Calculated properties

compound; space group; system; theory; remark; result
L12 Pt₃In; -; (311) slab, 6.0 Å film; HSE06; -; density of states within about 0.2 eV of the Fermi level 0.484 states/eV per atom
Rb2In2Se3S; Pm; -; r2SCAN; -; formation energy -1.04 eV/atom
Ag₃AsS₄ (silver tetrathioarsenate); Pmn2₁, No. 31; (100) slab, 7.7 Å film; HSE06; -; electron affinity 3.82 eV
MgScZn₃; P2₁/m, No. 11; -; LDA; -; density of states within about 0.4 eV of the Fermi level 0.520 states/eV per atom
Fe₃Pd₅; P4/mmm, No. 123; -; r2SCAN; -; "density of states within about 0.4 eV of the Fermi level 0.638 states/eV per atom; spin polarisation near the Fermi level -59.50 %; largest spin moment on one atom 3.256 μB"
Pd₄Au; Immm, No. 71; (001) slab, 20.8 Å film; vdW-DF-cx; -; work function 5.12 eV
PtAgBi₆; R-3, No. 148; -; HSE06; doubtful; density of states within about 0.4 eV of the Fermi level 0.414 states/eV per atom
Si₁₁Ge; C2, No. 5; -; r2SCAN; -; "shear modulus (Hill average) 68.36 GPa; Young's modulus (Hill average) 161.0 GPa; Poisson's ratio (Hill average) 0.177; Vickers hardness (empirical estimate) 10.32 GPa; longitudinal speed of sound in a polycrystal 7.819 km/s; transverse speed of sound in a polycrystal 4.896 km/s"